DFT results

Calculations on monoclinic Ti3Te in P21/m with DFT (r2SCAN) yield an electrons per atom (filled shells, Ti 3d) of 3.0, a band centre from the Fermi level (filled shells, Ti 3d) of -1.32 eV, an electrons per atom (filled shells, Te 5s) of 1.7, a band centre from the Fermi level (filled shells, Te 5s) of -13.05 eV, an electrons per atom (filled shells, Te 5p) of 4.4 and a band centre from the Fermi level (filled shells, Te 5p) of -4.94 eV.
Calculations on monoclinic PbGeS3 in P21/c with r2SCAN+rVV10 yield an electrons per atom (filled shells, S 3p) of 4.6 and a band centre from the valence band top (filled shells, S 3p) of -2.30 eV.
With DFT (r2SCAN), we obtain for monoclinic TiMo2S4 in C2/m an electrons per atom (filled shells, Ti 3d) of 2.9, a band centre from the Fermi level (filled shells, Ti 3d) of -2.39 eV, an electrons per atom (filled shells, Mo 4d) of 5.2, a band centre from the Fermi level (filled shells, Mo 4d) of -3.65 eV, an electrons per atom (filled shells, S 3p) of 4.5 and a band centre from the Fermi level (filled shells, S 3p) of -4.97 eV.
With DFT (r2SCAN), we obtain for La2Pt6SnB in R-3m an electrons per atom (filled shells, Sn 5s) of 1.3, a band centre from the Fermi level (filled shells, Sn 5s) of -8.83 eV, an electrons per atom (filled shells, Sn 5p) of 2.8, a band centre from the Fermi level (filled shells, Sn 5p) of -3.92 eV, an electrons per atom (filled shells, B 2p) of 2.7 and a band centre from the Fermi level (filled shells, B 2p) of -5.61 eV.
With DFT (r2SCAN), we obtain for Fe2NiAl in P4/mmm an electrons per atom (filled shells, Fe 3d) of 6.7, a band centre from the Fermi level (filled shells, Fe 3d) of -2.88 eV, an electrons per atom (filled shells, Ni 3d) of 8.9, a band centre from the Fermi level (filled shells, Ni 3d) of -2.30 eV, an electrons per atom (filled shells, Al 3p) of 2.6 and a band centre from the Fermi level (filled shells, Al 3p) of -4.13 eV.
With DFT (r2SCAN), we obtain for hexagonal YAuO2 in P63/mmc an electrons per atom (filled shells, Y 4d) of 1.2, a band centre from the valence band top (filled shells, Y 4d) of -3.51 eV, an electrons per atom (filled shells, Au 5d) of 9.5, a band centre from the valence band top (filled shells, Au 5d) of -2.18 eV, an electrons per atom (filled shells, O 2p) of 5.0 and a band centre from the valence band top (filled shells, O 2p) of -3.24 eV.
Calculations on m-LaNbO4 with DFT (r2SCAN) yield an electrons per atom (filled shells, O 2p) of 4.8 and a band centre from the valence band top (filled shells, O 2p) of -1.86 eV.
With r2SCAN+rVV10, we obtain for triclinic RbHg2RuBr8 in P-1 an electrons per atom (filled shells, Rb 4p) of 6.0, a band centre from the valence band top (filled shells, Rb 4p) of -10.38 eV, an electrons per atom (filled shells, Hg 5d) of 10, a band centre from the valence band top (filled shells, Hg 5d) of -6.51 eV, an electrons per atom (filled shells, Ru 4d) of 6.8 and a band centre from the valence band top (filled shells, Ru 4d) of -2.26 eV.
Calculations on orthorhombic La3Pt2Si3 in Cmcm with DFT (r2SCAN) yield an electrons per atom (filled shells, La 5d) of 2.1, a band centre from the Fermi level (filled shells, La 5d) of -2.53 eV, an electrons per atom (filled shells, La 4f) of 0.2, a band centre from the Fermi level (filled shells, La 4f) of -1.85 eV, an electrons per atom (filled shells, Pt 5d) of 8.9 and a band centre from the Fermi level (filled shells, Pt 5d) of -3.71 eV.
With r2SCAN+U, we obtain for triclinic Tl2LaCu3F12 in P-1 an electrons per atom (filled shells, Tl 6s) of 1.8, a band centre from the valence band top (filled shells, Tl 6s) of -1.86 eV, an electrons per atom (filled shells, Tl 6p) of 0.4, a band centre from the valence band top (filled shells, Tl 6p) of -3.05 eV, an electrons per atom (filled shells, La 5d) of 0.9 and a band centre from the valence band top (filled shells, La 5d) of -3.80 eV.
Calculations on monoclinic Sr2SnTe2S2 in P21/m with r2SCAN+rVV10 yield an electrons per atom (filled shells, Sn 5s) of 1.3, a band centre from the valence band top (filled shells, Sn 5s) of -8.69 eV, an electrons per atom (filled shells, Sn 5p) of 2.3, an electrons per atom (filled shells, Te 5s) of 1.8, a band centre from the valence band top (filled shells, Te 5s) of -10.69 eV and an electrons per atom (filled shells, Te 5p) of 4.8.
With DFT (r2SCAN), we obtain for orthorhombic Zr2TiAg2 in Cmmm an electrons per atom (filled shells, Zr 4d) of 3.3, a band centre from the Fermi level (filled shells, Zr 4d) of -1.37 eV, an electrons per atom (filled shells, Ti 3d) of 2.8, a band centre from the Fermi level (filled shells, Ti 3d) of -1.14 eV, an electrons per atom (filled shells, Ag 4d) of 9.8 and a band centre from the Fermi level (filled shells, Ag 4d) of -4.87 eV.